| Formula | Space group | Case | Method | Remark | Result |
|---|---|---|---|---|---|
| amorphous Al2O3 with 7.2 OH per nm² | - | reaction OH* + PhCOOH → C7H5O2* + H2O (PhCOOH = benzoic acid), 1.11 nm² cell, gas at 10 Pa | transition-state theory on optB88-vdW//r2SCAN+rVV10 | r2SCAN+rVV10 missed its lab check on sticking probabilities; a lower path may exist; an unconfirmed saddle; includes a surface proton's move; one patch of a glass that a learned potential made; other bonds change too; the slab has a lower form; with estimated vibrations | common logarithm of the net per-site reaction rate in s⁻¹ at 150 °C, competition from other reactions ignored 4.4; common logarithm of the net per-site reaction rate in s⁻¹ at 250 °C, competition from other reactions ignored 4.3; common logarithm of the net per-site reaction rate in s⁻¹ at 350 °C, competition from other reactions ignored 4.3; common logarithm of the net per-site reaction rate in s⁻¹ at 450 °C, competition from other reactions ignored 4.2 |
| zinc-blende GaP | F-43m | Sb on Ga's site, neutral | r2SCAN | its structure depends on the supercell's size | shortest Sb–P interatomic distance 2.61 Å; k_stretch(Sb–P) for the nearest P 6.5 eV/Å²; distance from Sb to each of its 2nd to 4th closest P neighbours 2.65 Å; radial force constant kr between Sb and each of the 2nd to 4th closest neighbouring P atoms 4.1 eV/Å² |
| reaction TiCpCl3* → TiCl3* + (Cp)* on Al-terminated Al3Ti(110) | - | - | RPBE//rev-vdW-DF2 | this method puts whole depositions too far uphill | ΔE of reaction with adsorbates at infinite separation 0.08 eV |
| the aqueous cleavage of the Si-N bond of Si(NH2)F2-NHSiH3 (a cluster model of silicon nitride) by water | - | 3 further explicit waters, in pure water, associative path | r2SCAN-D4/SMD//B3LYP-D4 | this method missed its lab check | ΔG(TS4) vs. separated reactants (Si-O formation, 25 °C) 5.3 kJ/mol; G(INT4, adduct) − G(separated reactants) at 25 °C -5.0 kJ/mol; G_rel of the fifth TS (2 H transfers) at 25 °C, referenced to the free reactants 3.7 kJ/mol; G_rel of the 5th intermediate (adduct, T = 25 °C, referenced to separated reactants) -49.5 kJ/mol; relative free energy of TS6 (Si-N scission, 25 °C, isolated reactants = 0) -28.7 kJ/mol; Gibbs free energy change from the separated reactants to the product complex at 25 °C -64.9 kJ/mol |
| gas-phase reaction Hf(NHtBu)(OMe)3 → Hf(NH2)(OMe)3 + Me2C=CH2 | - | - | CCSD(T)//PBE0-D3(BJ) | not checked against measurements | one-step activation enthalpy at 298 K 291.1 kJ/mol |
| m-hafnia | - | Si–Si complex (Si_Hf–Si_Hf), q = 0 | r2SCAN | such values missed their lab check | initial-state ΔBE(O 1s) vs. defect-free crystal (single atom at r = 3.1 Å from defect center) -0.43 eV; initial-state ΔBE(O 1s) vs. defect-free crystal (single atom at r = 3.3 Å from defect center) -0.70 eV; initial-state ΔBE(O 1s) vs. defect-free crystal (single atom at r = 3.5 Å from defect center) -0.85 eV; initial-state ΔBE(O 1s) vs. defect-free crystal (single atom at r = 3.6 Å from defect center) 0.25 eV; initial-state O 1s BE shift vs. pristine bulk (one atom at 3.7 Å from the defect center, lower-valued of 2 distinct environments there) -0.12 eV; initial-state O 1s core-level binding energy shift relative to the pristine crystal for an atom 3.7 Å from the defect center (higher value of 2 inequivalent site types at that distance) 0.59 eV |
| a-SiC:H (42 at.% H, Si₄₀C₄₄H₆₀) | - | reaction Si-Si + HCl → Si-Cl + H-Si of one molecule with one Si-Si bond, one typical site, d(Si–Si) = 2.39 Å, attacked Si coordination 1 H + 2 C + 1 Si, leaving Si coordination 2 C + 2 Si, angles to the bond at the leaving atom 95°, 115°, 130° | PBE0-D3(BJ) on r2SCAN+rVV10 geometries | the same calculation in r2SCAN+rVV10 missed its lab check on reaction energies; the glass is a bond-switching model | reaction energy relative to the gas-phase molecule and the pristine glass (negative = exothermic) 0.42 eV |
| 4H-SiC | P63mc | interstitial W, net spin 1 μB at charge +1 and 0 μB at charge 0 | DD-r2SCAN | - | (+1/0) thermodynamic transition level above the valence band edge 2.15 eV; donor ionization energy (+1/0) 1.36 eV |
| Si-terminated hexagonal MoSi₂(101̄1) with adsorbed SiClN(CH₃)₂ | - | - | optB88-vdW//rev-vdW-DF2 | the same calculation in rev-vdW-DF2 missed its lab check | formation energy, gas references CH₄, NH₃, SiH₄, HCl and H₂ -0.85 eV |
| titanium-doped, cation-deficient Al₀.₆₇Sc₀.₃₃N, hexagonal BN-like polymorph with planarity enforced, 12.5% dopant and 4.17% compensating vacancies on cation sites | - | zero stress, one Al₂₄Sc₁₆Ti₆N₄₈ special quasirandom structure (SQS) | r2SCAN+rVV10 | the same calculation in HSE06 missed its lab check | calculated bandgap energy (counting any defect levels) 1.45 eV |
| gallium(III) oxide | C2/m | β-Ga2O3 structure type with b < c < a and β = 104°, under (001) biaxial tension, equal in-plane strains, zero out-of-plane normal stress | r2SCAN | not checked against measurements; approximate; only a few wavevectors were tested | ideal strength (true stress, limited by elastic instability) 15.8 GPa; biaxial engineering strain at first instability 4.8 % |
| initially bare RuAl(110), after adsorbing 16.0 Cl per nm² | - | reaction 1/2 Cl2(g) → Cl(surface), 1.00 nm² cell | RPBE//r2SCAN+rVV10 | r2SCAN+rVV10 missed its lab check; a rebuilt layer, which a real surface needn't reach; r2SCAN+rVV10's magnetism here may be an artefact | mean ΔE_rxn from zero up to this coverage -1.31 eV; average ΔE of reaction over the coverage range from 12.0 per nm² to the present coverage -0.84 eV |
| third transition state in the aqueous cleavage of the Ge-Ge bond of Ge(OH)3-GeH3 (a cluster model of germanium) by HF | - | 3 further explicit waters, etchant at 1 mol/L, associative path; at this point: H transfer | B3LYP-D4/C-PCM | - | distance between the central Ge and the leaving Ge 4.161 Å; magnitude of the imaginary vibrational frequency 720 cm^-1 |
| F-43m 3C-SiC with P impurities filling 6.25% of the C sites (N_P = 3.0×10²¹ cm⁻³) | - | periodic dopants in the neutral charge state, lattice vectors of the r2SCAN-relaxed undoped host, spin-orbit effects omitted | HSE06 on r2SCAN geometries | not checked against measurements | Fermi level relative to the conduction band minimum of the undoped host at the same electron concentration with a jellium background 1.017 eV |
| Cl-covered Ru(0001) (6.0 Cl atoms per nm² on the terrace) | - | etch step *RuOCl + *Cl → RuOCl2(g) (the Ru is an adatom, and takes Cl from the terrace), surface area of 1.01 nm² per cell | r2SCAN+rVV10 | not checked against measurements; a higher saddle may lie on the way; the open-shell product is less sure; the saddle may be that of another motion | effective barrier including desorption, defined as the largest rise from any state to a later state 4.29 eV |
| nickel monoaluminide | Pm3̄m | In at the Ni position (In_Ni) | RPBE on r2SCAN geometries | not checked against measurements | defect formation energy of dissolved In, chemical potentials fixed by bulk In and bulk Ni 3.14 eV |
| silicon (100) surface in the 2×1 reconstruction with one hydrogen atom at each end of every dimer | - | etch step (*O)2(*SiH)SiH + H2O2(g) → (*O)(*SiH)SiH(OH) + *OOH (H2O2 breaking the Si-O back bond; O inserted in two of its back bonds), simulation cell of 1.18 nm² | r2SCAN+rVV10 | - | change in zero-point energy from the separated reactants to the product 0.04 eV |
| TiCl4 adsorbed on a free monolayer of MoSe2 | - | coverage 0.66 per nm², intact | HSE06-D3//r2SCAN+rVV10 | not checked against measurements | energy of adsorption, negative when adsorption is favorable -0.74 eV |
| isolated system of one neutral phosphorus atom and one neutral potassium atom | - | collision: head-on, energy: CM frame, electronic state: lowest found | scalar-relativistic PBE0 | not checked against measurements | distance of closest approach at 1000 eV 0.4371 Å; distance of closest approach at 3000 eV 0.276 Å |
| isolated system of one neutral vanadium atom and one neutral copper atom | - | projectile: V, target: Cu at rest, energy: lab frame, scattering: classical, potential: repulsive part, state: lowest found | scalar-relativistic r2SCAN | not checked against measurements | nuclear stopping cross-section Sn(E) at E = 180 eV 283 eV Å²; nuclear stopping cross-section Sn(E) at E = 540 eV 519 eV Å²; nuclear stopping cross-section Sn(E) at E = 1802 eV 922 eV Å²; nuclear stopping cross-section Sn(E) at E = 5405 eV 1450 eV Å² |
| H interstitial in an amorphous Ga-Zn mixed oxide (Ga:Zn = 1:1 by moles of metal) | - | 162-atom cell, configuration 8 | HISS | a learned potential made the glass; not checked against measurements | energy below the CB edge at which the formation energies of the most stable +1 site and the most stable -1 site cross (hydride only for charge -1) -0.19 eV; (+1/-1) charge transition level below the conduction band minimum, between the most stable site of each charge state -0.19 eV |
| short-circuited Pt(111)/HfO₂(001)/Pt(111) capacitor with a polar Pca2_1 film | - | 8 cation monolayers, single-domain state, abrupt contacts to face-centred cubic Pt strained onto the film, P defined relative to centrosymmetric cubic fluorite | LDA on r2SCAN+rVV10 geometries | the same calculation in HSE06 missed its lab check; the electrode is strained by up to 6.2%; an electrode reconstructed | Φn (P pointing away from the interface) 2.66 eV; electron barrier height for polarization directed toward the interface 2.88 eV; hole barrier height for polarization directed away from the interface 1.66 eV; Schottky barrier for holes ΦBp (P toward the contact) 1.43 eV |
| non-crystalline In–Ga–Zn oxide with [In]:[Ga]:[Zn] = 1:1:4 | - | Zn atom (bonded to 4 O; 3.40 Å from the defect) at an O vacancy holding one H (charge +1; as H on metal; the missing O was bonded to 1 In, 1 Ga and 2 Zn; nearest metals Ga at 1.9 Å, Zn at 2.0 Å, In at 2.5 Å, Zn at 2.6 Å and Zn at 3.3 Å) | HSE06 on r2SCAN geometries | such values missed their lab check; a learned potential made the glass | ⁶⁷Zn quadrupolar coupling constant C_Q 19.0 MHz |
| amorphous In-Zn-O with In:Zn = 1:3 | - | In atom (bonded to 5 O and 1 H; to 6 O without the defect; 1.84 Å from the defect) at an O vacancy holding two H (charge 0; as two H on metals; the missing O was bonded to 2 In and 2 Zn; nearest metals Zn at 1.9 Å, Zn at 2.3 Å, In at 2.4 Å, In at 2.6 Å and Zn at 2.7 Å) | r2SCAN | such values missed their lab check, which had only other elements; a learned potential made the glass; includes a lasting rearrangement of the glass | C_Q (e²qQ/h) of ¹¹⁵In 126 MHz; asymmetry parameter of the nuclear quadrupole interaction 0.37 |